Calculated properties

BaCu₄Sb₂ (Cmmm, orthorhombic)
functional: hybrid DFT (HSE06)
atomic volume: 22 Å³/atom